Simulation summary

crystal & symmetry & case & observed & method & remark & surface energy [J/m2] \\
\hline
Sr3WN4 & Pmn21 & (010) surface & - & DFT (r2SCAN) & - & 0.75 \\
Hg4Ge23 & Pm-3n & (110) surface & - & DFT (r2SCAN) & - & 0.95 \\
potassium thioantimonite (K3SbS3) & P2_13, #198 & (201) face & - & r²SCAN+rVV10 & - & 0.37 \\
(101)-oriented Rh3In5GaTe surface & Fmm2, #42 & - & - & DFT (r2SCAN) & - & 0.92 \\
magnesium oxide (MgO) & P6_3/mmc, #194 & (21-30) face & MgO (Fm-3m): mean surface energy 1 J/m² (298 K) & DFT (r2SCAN) & - & 1.86 \\
Fe5Co6Si & Immm & (100) surface & - & DFT (r2SCAN) & - & 2.56 \\
Cs2NaYBr6 & P21/c & (11-2) surface & - & DFT (r2SCAN) & - & 0.19 \\
(100)-oriented Sc4WRu5 surface & P4/m, #83 & - & - & DFT (r2SCAN) & - & 2.33 \\
(10-11)-oriented Ta4MnAl7 surface & R-3m, #166 & - & - & DFT (r2SCAN) & - & 1.97 \\
(100)-oriented Li2BiSbO6 surface & P222_1, #17 & differently terminated & - & DFT (r2SCAN) & may be polar & 1.64 \\
tin tungstate (SnWO4) & Pnma, #62 & (102) face & - & DFT (r2SCAN) & - & 0.16 \\
(101)-oriented Ni5PtZn2 surface & I4/mmm, #139 & - & - & r²SCAN+rVV10 & - & 2.04 \\
Mn2Rh3Bi & P4/nmm & (113) surface & - & DFT (r2SCAN) & - & 1.34 \\
(01-1)-oriented KSrRh3PtBi4 surface & P-1, #2 & - & - & r²SCAN+rVV10 & - & 0.80 \\
(001)-oriented NaPd3Si2 surface & Imma, #74 & - & - & DFT (r2SCAN) & - & 1.29 \\
(11-1)-oriented Ca3Si2Se6 surface & C2/m, #12 & - & - & DFT (r2SCAN) & - & 0.48 \\
(001)-oriented Bi2MgTe4 surface & C2/m, #12 & - & - & r²SCAN+rVV10 & - & 0.26 \\
Fe5Al6 & Immm & (001) surface & - & DFT (r2SCAN) & - & 1.85 \\
PtAg3 & I4/mmm & (112) surface & - & DFT (r2SCAN) & - & 1.08 \\
aluminum antimonide (AlSb) & - & (211) face & - & DFT (r2SCAN) & may be polar & 0.90 \\
sodium germanate (Na2GeO3) & Cc, #9 & (021) face & - & DFT (r2SCAN) & - & 0.81 \\
(101)-oriented SrPt2As2 surface & I4/mmm, #139 & - & - & DFT (r2SCAN) & - & 0.41 \\
sulvanite (Cu3VS4) & - & (311) face & - & DFT (r2SCAN) & may be polar & 0.69 \\
(001)-oriented La32BTe23 surface & I-4, #82 & - & - & r²SCAN+rVV10 & - & 0.96 \\